DFT results

When Ru2LaSrGe2 (P4mm) is calculated with DFT (r2SCAN), the phonon energy below which half of the resistivity at 77 K lies is 11 meV.
We ran DFT (r2SCAN) on Ti6Si2B (P-62m) and found that its phonon energy below which half of the resistivity at 77 K lies is 22 meV.
We ran DFT (r2SCAN) on B11 AgTi (P4/nmm) and found that its phonon energy below which half of the resistivity at 77 K lies is 12 meV.
When Ga2Mo2C (P6_3/mmc) is calculated with DFT (r2SCAN), the phonon energy below which half of the resistivity at 77 K lies is 15 meV.
When SrPdSi (P213) is calculated with DFT (r2SCAN), the phonon energy below which half of the resistivity at 77 K lies is 11 meV.
We ran DFT (r2SCAN) on NbTi2C (C2/m) and found that its phonon energy below which half of the resistivity at 77 K lies is 12 meV.
We ran DFT (r2SCAN) on ZrPd2 (I4/mmm) and found that its phonon energy below which half of the resistivity at 77 K lies is 10 meV.
We ran DFT (r2SCAN) on GaHf2C (P6_3/mmc) and found that its phonon energy below which half of the resistivity at 77 K lies is 10 meV.
When CrB-type YGe is calculated with DFT (r2SCAN), the phonon energy below which half of the resistivity at 77 K lies is 16 meV.
When CoHoC2 (Amm2) is calculated with DFT (r2SCAN), the phonon energy below which half of the resistivity at 77 K lies is 16 meV.
We ran DFT (r2SCAN) on Al2ErGe2 (P-3m1) and found that its phonon energy below which half of the resistivity at 77 K lies is 10 meV.
When tetragonal Ta5Si3 is calculated with DFT (r2SCAN), the phonon energy below which half of the resistivity at 77 K lies is 14 meV.